First-principles data

NbTi2Zn (I4/mmm, #139); PET-OMat-S (machine-learned potential); Hill shear modulus 54.39 GPa; Hill-averaged Young's modulus 142.4 GPa; elastic stiffness constant C11 169.7 GPa; elastic stiffness constant C12 114.3 GPa; elastic stiffness constant C13 86.99 GPa; elastic stiffness constant C33 201.1 GPa
LiO4RbZn3 (Cm, #8); HSE12s; theoretical lowest direct band-gap energy E_dir 3.752 eV
Cs2HgTe (Fm-3m, #225); HSE06; crystallographic density Dx 5.276 g/cm3; mean nearest-neighbour distance 3.930 Å; unit cell dimension a 9.077 Å; average of the 8 shortest interatomic distances from the Cs site 3.930 Å
In2OY4 (I4/mmm, #139); HSE12; theoretical energy band gap 0.00 eV